formula; space group; case; theory; remark; result
MgZn4Se3Te2; Cm; -1% biaxial strain in the (001) plane; PBEsol+D3; -; theoretical E_g 1.29 eV
Pb₄HgS₅; R-3m; -; DFT (PBEsol); without LO-TO splitting; highest Γ-point phonon frequency 236 cm-1